| compound | symmetry | theory | mass density [g/cm³] | average nearest-neighbor distance ⟨dNN⟩ [Å] | lattice constant a [Å] | cell length c [Å] | average Co-site bond length (7 nearest neighbors) [Å] |
|---|---|---|---|---|---|---|---|
| CaMgCo2Si2 | P-3m1 | r2SCAN | 4.103 | 2.481 | 4.035 | 6.843 | 2.424 |